At the r2SCAN molecular dynamics level, a recoiling Si atom in Si3N4 (β-Si3N4 structure, bonded to 4 N, 182-atom cell at 0 K, kicked about 3° off [10-10], 51° from pointing at a bonded neighbour, on a line that passes 1.1 Å from the Si atom 2.8 Å ahead) (remark: not checked against measurements; from the kinematics of one head-on collision with a free atom) shows a threshold H ion energy for any lasting displacement damage of 256 eV, a threshold He ion energy for any lasting displacement damage of 78.3 eV, a threshold B ion energy for any lasting displacement damage of 42.6 eV, a threshold F ion energy for any lasting displacement damage of 35.5 eV, a threshold Ar ion energy for any lasting displacement damage of 35.3 eV and a threshold As ion energy for any lasting displacement damage of 43.1 eV.

At the B3LYP-D4/C-PCM level, Hf–N bond breaking by OH⁻(aq) in the Hf(OH)$_3$-NH$_2$ cluster model of an oxidized Hf nitride surface (explicit solvation by 3 extra waters, 1 molar etchant, hydrolytic mechanism) (remark: this method missed its lab check; the metal has fewer neighbors than in many solids, so may react far more easily than its film; the metal may hold too few waters; ωB97M-V's barriers on metals are below measured ones) shows a rise in G at 25 °C evaluated between the same two points as the ωB97M-V barrier of 42.5 kJ mol⁻¹.

According to LAK, tetragonal LuOs$_2$Si$_2$ in I4/mmm (remark: not checked against measurements) has a resistivity–mean free path product for transport along a, constant-λ approximation of 13.2 ×10⁻¹⁶ Ω m², a ρ₀λ product along c (constant mean free path approximation) of 9.73 ×10⁻¹⁶ Ω m² and a direction-averaged ρ₀λ product (constant mean free path approximation) of 11.8 ×10⁻¹⁶ Ω m².

According to PBEsol + a Boltzmann size-effect model, TiB in Pnma (averaged over orientations, single crystal with fully diffuse surfaces) (remark: not checked against measurements; its bulk resistivity comes from a calculation that missed its lab check) has a film resistivity ρ at t = 5 nm, T = 295 K of 31.2 μΩ·cm, a film resistivity ρ at t = 10 nm, T = 295 K of 24.6 μΩ·cm, a film resistivity ρ at t = 20 nm, T = 295 K of 21.2 μΩ·cm and a film resistivity ρ at t = 50 nm, T = 295 K of 19.3 μΩ·cm.

At the r2SCAN+rVV10 level, a bilayer of α-In2Se3-type Ga2S3 (fourfold side down) in AbBcA CbBaC stacking (stacking listed bottom to top, anions in uppercase) shows an interlayer separation measured between the facing planes of atoms of 3.175 Å, a rigid-layer shear (C) mode frequency of 15.3 cm⁻¹ and a LB mode frequency (rigid-layer approximation) of 28.2 cm⁻¹.

According to transition-state theory on HSE06-D3(BJ)//r2SCAN+rVV10, the reaction N-H* + Zr(NMe2)4 → N-Zr(NMe2)3* + HNMe2 (first ligand exchange) on α-cristobalite SiO2(101) with 4.9 NH2 per nm² (1.63 nm² cell) (remark: r2SCAN+rVV10 missed its lab check on barriers; the products lie above the transition state; the surface is metastable, as it has a lower form) has a log10 k (s⁻¹) for barrier crossing from the adsorbed state, 100 °C of 8.3, a log10 k (s⁻¹) for barrier crossing from the adsorbed state, 200 °C of 9.3, a log10 k (s⁻¹) for barrier crossing from the adsorbed state, 300 °C of 10.0 and a log10 k (s⁻¹) for barrier crossing from the adsorbed state, 400 °C of 10.4.

At the optB88-vdW//rev-vdW-DF2 level, PF$_2$_ads → PF_ads + F_ads on silicon-terminated NiSi$_2$(111) (remark: not checked against measurements) shows a reaction energy relative to isolated adsorbed species, without coadsorbate interactions of -0.94 eV.

At the r²SCAN level, an In atom (bonded to 6 O; 2.54 Å from the defect) at interstitial H (charge -1; as a hydroxyl; nearest metals Ga at 2.5 Å, In at 2.5 Å, Ga at 2.6 Å, Ga at 3.0 Å and Ga at 3.0 Å) in amorphous In-Ga-Zn oxide (In:Ga:Zn = 2:3:1) (remark: such values missed their lab check, which had only other elements; a learned potential made the glass; it may ionize in a larger cell; metals trap two of the electrons, and in HSE06 such forms are almost never as stable as charge +1) shows a ¹¹⁵In quadrupolar coupling constant C_Q of 229 MHz and a quadrupolar asymmetry parameter η$_Q$ of 0.37.

At the LAK on r2SCAN geometries level, an O atom (neighbours Ga at 1.90 Å (which has 3 O), Zn at 1.98 Å (4 O), Zn at 2.08 Å (4 O), Zn at 2.09 Å (4 O); 3.1 Å from the defect) at an O vacancy (charge +1; the missing O was bonded to 2 Ga and 2 Zn; nearest metals Ga at 1.8 Å, Ga at 1.8 Å, Zn at 2.3 Å, Zn at 2.4 Å and Zn at 3.5 Å) in amorphous gallium-zinc oxide (1:1 Ga:Zn) (remark: not checked against measurements; a learned potential made the glass; this form is never the stable one in HSE06) shows a Fermi contact coupling A$_{iso}$ of ¹⁷O of -59.2 MHz, a ¹⁷O hyperfine coupling A$_{xx}$ (smallest-magnitude principal value) of -49.3 MHz, a ¹⁷O hyperfine principal value (intermediate in magnitude) of -49.5 MHz and an oxygen-17 principal hyperfine parameter A of largest magnitude of -78.7 MHz.

According to HSE, a substitutional platinum impurity adjacent to an interstitial oxygen atom ($\mathrm{Pt_{Si}}$–$\mathrm{O_{i}}$) in c-Si (charge -1, spin 1/2, about Cs symmetry, nucleus: Si with 4 Si at 2.33 to 2.37 Å, 3.99 Å from the atom with the most spin, mean of 2 alike) (remark: sensitive to the k-mesh) has a net spin within the atom's Voronoi cell of 0.020 electrons, a local s-channel spin population (PAW-sphere projection) of 0.002 electrons and an integrated p spin density inside the atomic PAW sphere of 0.009 electrons.

According to RPBE, cubic RuAl in Pm$\bar{3}$m (constant hydrostatic P = −2 GPa, (110)[001] shear, other σ$_{ij}$ relaxed, stress and strain referenced to the state under P alone) has a shear stress (true) at 1.4% applied shear strain of 1.61 GPa, a shear stress (true) at 3.5% applied shear strain of 3.99 GPa, a shear stress (true) at 7% applied shear strain of 7.70 GPa, a shear stress (true) at 10.5% applied shear strain of 10.9 GPa, a shear stress (true) at 14% applied shear strain of 13.2 GPa and a shear stress (true) at 17.5% applied shear strain of 14.8 GPa.

At the HSE level, orthorhombic Ti$_2$Pd$_3$ in Cmcm (r²SCAN geometry, cell setting with c < b < a) shows a specific Sharvin conductance, (111) plane of 0.456 ×10¹⁵ S/m².

According to LAK on r2SCAN geometries, an O atom (of a hydroxyl; neighbours Zn at 2.01 Å (which has 4 O), In at 2.25 Å (5 O), In at 2.27 Å (6 O); H at 0.989 Å; 0.99 Å from the defect) at interstitial H (charge -1; as a hydroxyl; nearest metals Zn at 2.6 Å, In at 2.7 Å, In at 2.8 Å, In at 3.0 Å and Ga at 3.2 Å) in amorphous indium gallium zinc oxide with an atomic ratio of In:Ga:Zn = 2:2:1 (remark: such values missed their lab check; a learned potential made the glass; metals trap two of the electrons, and in HSE06 such forms are almost never as stable as charge +1; includes a lasting rearrangement of the glass) has a ¹⁷O C_Q of -4.99 MHz and a quadrupolar asymmetry parameter η$_Q$ of 0.33.

According to r²SCAN, zinc- and zirconium-codoped wurtzite GaN, with 25% and 25% of cation sites occupied, respectively (zero external stress, single Ga$_{24}$Zn$_{12}$Zr$_{12}$N$_{48}$ SQS cell, concerted ferroelectric switching via layered hexagonal geometry) (remark: not checked against measurements) has an energy barrier for polarization reversal of 200.0 meV per formula unit, an energy of the switched state referenced to the as-built state, dopants staying on the same sites of -2.1 meV per formula unit and a P$_s$ along c (ΔP/2) of 112.2 μC/cm2.

According to r2SCAN+rVV10//rev-vdW-DF2, the reaction Ti(NH3)Cp2* → Ti(NH3)(Cp)* + (Cp)* on N/Ti-terminated TiN(100) (remark: the same calculation in rev-vdW-DF2 missed its lab check; DFT didn't follow the whole path) has a forward activation barrier from the adsorbed reactant of 0.46 eV.

At the r2SCAN + defect scattering theory level, rhenium incorporated on the molybdenum sublattice (ReMo) in tetragonal MoSi$_2$ in I4/mmm (remark: not checked against measurements; only the initial slope, as a whole at.% may add far less; may not be converged with the cell's size) shows an average residual resistivity per at.% over crystal directions, dilute limit of 19.4 μΩ cm per at.%, a specific residual resistivity along the a axis (dilute limit) of 23.5 μΩ cm per at.% and a residual resistivity increase per at.% of defects along [001], dilute limit of 11.2 μΩ cm per at.%.

According to RPBE//rev-vdW-DF2, the reaction RhF6* + Si* → RhF5* + SiF* on Si-terminated MnP-type RhSi(011) (axes b < a < c) (remark: this method puts whole depositions too far uphill) has a reaction energy relative to isolated adsorbed species, without coadsorbate interactions of -2.11 eV.

According to r²SCAN, interstitial H at the Σ9 (114)[1-10] symmetric tilt grain boundary in bcc Mo (one H atom per 0.21 nm² of boundary, pulled along its normal at 0 K with the lateral lattice held, 36-site bicrystal 4.5 Å across at its narrowest with boundaries 14 Å apart) has a mean lateral stress (at the highest normal stress, tension positive) of 14.2 GPa and a shear stress on the boundary plane (at the highest normal stress) of 0.2 GPa.

According to RPBE//rev-vdW-DF2, the reaction dmpd* → CH3C(CH2)CHC(CH2)CH2* + H* on Ru(10-15) (dmpd: 2,4-dimethylpentadienyl) (remark: not checked against measurements) has a reaction energy relative to isolated adsorbed species, without coadsorbate interactions of 0.08 eV.

According to r²SCAN, an In atom (bonded to 6 O; 2.89 Å from the defect) at an O vacancy holding two H (charge +2; as one H on metal and a hydroxyl; the missing O was bonded to 1 In and 2 Ga; nearest metals In at 1.8 Å, Ga at 1.8 Å, Ga at 2.7 Å, Ga at 2.9 Å and Ga at 3.5 Å) in amorphous In-Ga oxide (In:Ga = 3:1) (remark: not checked against measurements; a learned potential made the glass; without the cell's charged background, about 0.2 eV higher per unit of positive charge; with the core hole its sign may differ) has an initial-state ΔBE(In 1s) vs. the In mean in the defect-free film of -0.40 eV and a defect-induced initial-state shift in the In 1s binding energy of the same atom of 0.02 eV.

According to PBE0-D3(BJ)/SMD//B3LYP-D4, the breaking of the B–O bond in the [B(OH)$_3$-OSiH$_3$]⁻ cluster model of borosilicate glass by aqueous HF$_2$⁻ (with 3 extra water molecules treated explicitly, 1 mol L⁻¹ etchant, via a dissociative pathway) (remark: this method missed its lab check; continuum solvation is poor at so high a charge) has a complexation free energy at 25 °C (reactant complex minus separated reactants) of 17.0 kJ mol⁻¹, a Gibbs energy of the first transition state relative to the separated reactants (B-O breaks and H transfer, 25 °C) of 41.2 kJ/mol, a free energy of the bond-cleaved intermediate (no replacement group bound) with respect to the isolated reactants at 25 °C of -4.5 kJ mol⁻¹, a G$_{rel}$(TS2) at 25 °C (B–F bond making, isolated reactants = 0) of 33.7 kJ mol⁻¹ and a product-complex free energy at 25 °C, referenced to the free reactants of 4.6 kJ mol⁻¹.

According to ωB97X-D3(BJ), gaseous TaMe4 (name: tetramethyltantalum) (remark: a structure keeps a stray imaginary mode) has a r(Ta-C) (center to ligand) of 2.153 Å, a smallest C–Ta–C valence angle of 105 degrees and a max. bond angle C-Ta-C of 120 degrees.

According to GGA-PBEsol, sodium- and aluminum-codoped wurtzite ZnO, with 8.33% and 8.33% of cation sites occupied, respectively (zero stress, one Zn$_{40}$Na$_4$Al$_4$O$_{48}$ special quasirandom structure (SQS), single-domain) (remark: the same calculation in r2SCAN+rVV10 missed its lab check) has a piezoelectric tensor component d$_{33}$ of 13.5 pm/V, a piezoelectric tensor component d$_{31}$ of -6.3 pm/V, a piezoelectric tensor component d$_{15}$ of -12.8 pm/V and a d33,f (clamped film, along c) of 6.83 pm/V.

According to PBE0-D3(BJ), the gas-phase reaction SiI → Si + I has a reactant Si-I distance to the leaving group of 2.445 Å, a total WMBO to the leaving ligand of 1.38, a k$_{rel}$ (relaxed force constant) of the bond undergoing dissociation of 177 N/m, a QTAIM charge of the leaving ligand in the reactant of -0.55 e and an electronic dissociation energy to unrelaxed fragments of 326 kJ mol⁻¹.